r2SCAN+rVV10 gives Rh(111) slab, initially bare, with H surface coverage of 5.4 atoms per square nanometre (lateral cell area of 0.75 nm²) (remark: from a provisional projection; its electronic state is in doubt; r2SCAN+rVV10's magnetism here may be an artefact) an initial mean ICOHP of intact Rh–Rh backbonds, surface Rh later bonded to 1 added H of -1.27 eV and an average back-bond ICOHP to Rh after surface modification (unbroken bonds, surface Rh with 1 added H) of -1.20 eV.